{"formula": "tetragonal FeCo4Al3", "sg": "P4/mmm", "case": "(110) surface plane, 4.0 Å thick layer", "xc": "r2SCAN meta-GGA", "remark": "doubtful", "specific surface energy [J m⁻²]": 2.4}
{"formula": "hexagonal Zr3PtPd2Zn3", "sg": "P-62m", "case": "(10-10) surface plane, 12.3 Å thick layer", "xc": "DFT (PBEsol)", "specific surface energy [J m⁻²]": 2.0}
{"formula": "orthorhombic dilithium peroxide", "sg": "Pnma", "case": "(001) surface plane, 15.4 Å thick layer", "xc": "DFT (PBEsol)", "specific surface energy [J m⁻²]": 1.0}
{"formula": "La4YSn3", "sg": "I4/mcm", "case": "(101) surface, 11.1 Å film", "xc": "WC", "remark": "doubtful: it includes the strain energy of another functional's geometry", "specific surface energy [J m⁻²]": 1.0}
{"formula": "tetragonal Zr2PtGa2", "sg": "P4/mbm", "case": "(100) surface plane, 9.7 Å thick layer", "xc": "MACE-MPA-0 (machine-learned potential)", "specific surface energy [J m⁻²]": 1.6}
{"formula": "tetragonal rubidium copper trifluoride", "sg": "I4/mcm", "case": "(100) surface plane, 5.9 Å thick layer", "xc": "r2SCAN meta-GGA", "specific surface energy [J m⁻²]": 0.4}
{"formula": "SrNi2F6", "sg": "P-31m", "case": "(11-20) surface, 10.4 Å film", "xc": "DFT (PBEsol)", "specific surface energy [J m⁻²]": 0.6}
{"formula": "monoclinic Mn3Zn2Ga2", "sg": "C2/m", "case": "(100) surface plane, 9.0 Å thick layer", "xc": "HSE06 hybrid DFT", "remark": "doubtful: it includes the strain energy of another functional's geometry", "specific surface energy [J m⁻²]": 1.2}